monoclinic Ga₂O₃, F–Li defect pair (F_O–Li_Ga), charge +2, spin 3/2, on the Ga site with 4 O at a mean 1.84 Å and the O site with 4 Ga at a mean 2.01 Å, about Cs symmetry, nucleus: Ga with 6 O at 1.93 to 2.06 Å, 4.4 Å from the atom with the most spin, mean of 2 alike | DD-PBE0 on HSE06 geometries (remark: the ground state is unsure) | N↑ − N↓ in the atom's Voronoi cell: -0.006 electrons
amorphous In-Ga-Zn oxide (In:Ga:Zn = 1:3:6), Zn atom (with a share of the trapped electrons; neighbours O at 1.94, 2.00 and 2.03 Å; nearest metal Zn at 2.45 Å; 1.77 Å from the defect) at an O vacancy (charge 0; the missing O was bonded to 4 Zn; nearest metals Zn at 1.6 Å, Zn at 1.8 Å, Zn at 1.8 Å, Zn at 2.9 Å and Zn at 3.1 Å) | r²SCAN (remark: such values missed their lab check; a learned potential made the glass) | ⁶⁷Zn quadrupolar coupling constant C_Q: 18.9 MHz | asymmetry ηQ of the quadrupole coupling tensor: 0.12
trivalent germanium center back-bonded to three silicon atoms near the SiO₂/Si₀.₇₅Ge₀.₂₅(001) interface (relaxed Si₀.₇₅Ge₀.₂₅), 0.5 Å into the Si0.75Ge0.25 from interface 2, total charge 0, reaction: Ge-H → bare Ge + H in a nearby bond | HSE06 + transition-state theory with a kT/h prefactor (remark: one path at one site in one model; more than one step, with one saddle converged; this method missed its lab check) | log10 kf (kf in s⁻¹, ZPE-corrected) at 125 °C: -15.7 | log10 kf (kf in s⁻¹, ZPE-corrected) at 400 °C: -3.8
α-cristobalite SiO2(101) with 4.9 single silanols per nm², reaction O-In(NMe2)2* + H2O → O-In(NMe2)(OH)* + HNMe2 (co-reactant's ligand exchange; following O-H* + In(NMe2)3 → O-In(NMe2)2* + HNMe2; the grafted In is bonded to one O and one OH of the surface), 1.63 nm² cell | RPBE//r2SCAN+rVV10 (remark: not checked against measurements; the starting surface has a lower form) | adsorption energy prior to reaction (negative values indicate binding): -0.31 eV | energy of the separated products relative to the separated reactants: -0.49 eV | relative energy of the adsorbed product state before desorption (separated reactants = 0): -0.45 eV | ΔE_des (gaseous product): -0.04 eV
XeF₂ on Si(100)-(2×1) where every dimer carries one NH₂ on one atom and one H on the other, the NH₂ always on the same side of the row, 0.85 intact molecules per nm² | HSE06-D3//r2SCAN+rVV10 (remark: not checked against measurements; at best metastable, as a reacted form is lower in r2SCAN+rVV10) | adsorption energy (negative if bound): -0.34 eV
N diffusion along the Σ9 (114)[1-10] symmetric tilt grain boundary in bcc Ta | r²SCAN (remark: this method missed its lab check) | Q = E_f + Em along [11̄0] (E_f = 0 if no defect must form): 2.01 eV | Q = E_f + Em along [221̄] (E_f = 0 if no defect must form): 2.01 eV | change in diffusion activation energy from bulk to boundary (direction of lowest activation energy): 0.46 eV | activation energy of the triple product sδD_gb minus that of bulk diffusion (easiest direction): -0.03 eV
wurtzite AlN (P63mc), C on N's site next to Mg on Al's site, charge -1, spin 1/2, about C3v symmetry, nucleus: C with 3 Al at 1.91 Å and 1 Mg at 2.16 Å, part of the defect and with the most spin | DD-PBE0 on HSE06 geometries | isotropic ¹³C hyperfine coupling constant: 26.9 MHz | dipolar part of the ¹³C hyperfine interaction, (A∥ − A_iso)/2: 59.2 MHz | N↑ − N↓ in the atom's Voronoi cell: 0.674 electrons
polar Pca2₁ HfO₂ with cation-site fractions of 6.25% La and 6.25% V, no applied stress, Hf₂₈La₂V₂O₆₄ quasirandom supercell (one configuration), homogeneous reversal via polar-spacer layer interchange | r2SCAN+rVV10 (remark: not checked against measurements) | energy difference between the reversed and initial states at fixed dopant positions: 5.1 meV per formula unit | spontaneous polarization Ps (half the switched charge along c): 43.6 μC/cm²
clean Ge(100)-p(2×2) with buckled dimers, C atom (bonded to 3 C) of intact adsorbed Ru(EtCp)2, adsorption density 0.78 nm⁻² | HSE06 ΔSCF on r2SCAN+rVV10 geometries (remark: not checked against measurements; partly dissociated, with a bond stretched by over 18%; less sure, as electrons probably drifted into a level that the hole pulls down) | core-level C 1s binding-energy shift (relative to C bonded to 3 C and Ru in gaseous Ru(EtCp)2): -0.58 eV
freestanding (100)-oriented antipolar Pbca Hf₀.₅Zr₀.₅O₂ thin film with a thickness of 6 cation layers, indexed using lattice parameters 10.0, 5.2 and 5.1 Å, alternating planes of hafnium and zirconium, uptake of 1 HF per 27 Å² cell on each face | r2SCAN+rVV10 (remark: not checked against measurements; the bare film is only metastable; sensitive to the arrangement of H) | change in ionization potential relative to the bare film (from the bulk VBM, averaged over both surfaces): 0.40 eV
Ti₅Si₃ (P6₃/mcm), B diffusing interstitially, along [001], the fastest diffusion direction | PBEsol + harmonic transition-state theory on rescaled r2SCAN geometries and vibrations (remark: not checked against measurements) | log10 of the diffusion coefficient in m²/s at 100 °C: -44.1 | log10 of the diffusion coefficient in m²/s at 400 °C: -26.9 | log10 of the diffusion coefficient in m²/s at 800 °C: -18.9 | effective activation energy of diffusivity, −kB d(ln D)/d(1/T), at 400 °C: 2.86 eV | log10 of the diffusion pre-exponential factor D0 (m²/s) at 400 °C: -5.5
NbN(100), initially unterminated, after 2.6 N/nm² were exchanged for 3 F each, removal of one surface atom as NF3(g), surface unit cell of 0.78 nm² | RPBE//r2SCAN+rVV10 (remark: not checked against measurements; an upper bound) | removal energy at the easiest site found, with any ligands taken from the surface: 11.35 eV
amorphous In-Zn oxide (In:Zn = 1:2), In atom (bonded to 5 O at 2.10 to 2.20 Å), defect-free, quenched sample 6 | HSE06 on r2SCAN geometries (remark: such values missed their lab check, which had only other elements; a learned potential made the glass; the sign means little, as η is near 1) | ¹¹⁵In NMR quadrupolar coupling parameter C_Q: 103 MHz
monoclinic HfO₂ (P2₁/c), F–Ti defect pair (F_O–Ti_Hf), charge 0, spin 1/2, on the O site with 3 Hf at a mean 2.08 Å, about C1 symmetry, nucleus: O with 1 Ti at 2.00 Å and 2 Hf at 2.04 to 2.11 Å, 2.0 Å from the atom with the most spin | PBEsol on HSE06 geometries | ¹⁷O A_iso: 5.07 MHz | electron–nuclear dipolar coupling constant T for ¹⁷O (A∥ = A_iso + 2T): -0.81 MHz | ¹⁷O NQCC: -0.89 MHz | N↑ − N↓ in the atom's Voronoi cell: 0.007 electrons
TiAlN2 (I41/amd), Cl migration by the interstitial mechanism, at rest Cl takes a site of N and pushes that atom out | r2SCAN+rVV10 on rescaled r2SCAN geometries (remark: not checked against measurements; the small cell strains the interstitial, raising its energy; the small cell strains the saddle, raising its energy; a lower path may have been missed; by separate channels that join only at a higher energy) | activation energy for migration in the (001) plane neglecting zero-point energy: 3.64 eV | ZPE-corrected (001) in-plane migration barrier (ZPE from r2SCAN): 3.63 eV
amorphous Ga-Zn-O with Ga:Zn = 1:2, Zn atom (bonded to 4 O; 2.83 Å from the defect) at interstitial H (charge -1; as H on metal; nearest metals Ga at 1.6 Å, Zn at 1.7 Å, Zn at 2.8 Å, Ga at 3.1 Å and Zn at 3.4 Å) | r²SCAN (remark: such values missed their lab check; a learned potential made the glass; usually not the lowest form at this charge; includes a lasting rearrangement of the glass) | ⁶⁷Zn quadrupolar coupling constant C_Q: -28.7 MHz | asymmetry ηQ of the quadrupole coupling tensor: 0.10